At the HSE level, Ge2O5Zn3 in Cm, No. 8 shows an average of the 4 shortest interatomic distances from the Ge site of 2.228 Å.
At the r²SCAN level, MgCu2GeTe3Se in Cm shows an average of the 4 shortest interatomic distances from the Ge site of 2.580 Å.
According to r²SCAN, GeSi2Y2 in Immm, No. 71 (remark: doubtful: two programs disagree under PBEsol) has an average of the 4 shortest interatomic distances from the Ge site of 2.754 Å.